Calculated properties

We ran SevenNet-l3i5 (machine-learned potential) on Mg3Zn4O7 (R3m) (R3m order with 14% unlike pairs) and found that its energy measured from that of the R3m ordering with an unlike-pair fraction of 29% is 2.824 meV per atom.
We ran Stillinger-Weber (force field) on Zn$_{7}$S$_{4}$Se$_{3}$ (R3m) (ordered R3m structure with 43% unlike-atom pairs) and found that its energy measured from that of the R3m ordering with an unlike-pair fraction of 29% is 1.197 meV per atom.
We ran PBE on In$_{4}$Ga$_{3}$As$_{7}$ (R3m) (ordered R3m structure with 43% unlike-atom pairs) and found that its energy measured from that of the R3m ordering with an unlike-pair fraction of 29% is 0.354 meV per atom.